MgZnO2 (Pmc21) with 6.25% of the Zn sites occupied by Ge (1.3×10²¹ cm⁻³), ordered alloy, periodic array of neutral dopants, at the undoped r2SCAN lattice, second-lowest competing form, site symmetry m / r2SCAN meta-GGA (remark: not checked against measurements) / energy relative to the preferred form with site symmetry m 0.33 eV / mean NN distance dNN of Ge 2.106 Å / minimum nearest-neighbour distance of Ge 2.044 Å / maximum Ge–ligand bond length 2.162 Å / displacement Δr of Ge relative to the host lattice site 0.07 Å